Computed values

clean m-HfO2(-111), one impact of a neutral 5 eV O atom, incident along the normal, aimed at a point 0.1 Å from the highest Hf atom, on a line that passes 1.69 Å from O at the top and 0.10 Å from Hf 0.9 Å below the top, slab at 0 K | r²SCAN molecular dynamics (remark: one trajectory, not a mean) | maximum depth d_max of O below the topmost host atom (negative above it): -0.61 Å | minimum projectile–Hf separation during the impact: 1.53 Å | minimum projectile–O separation during the impact: 1.40 Å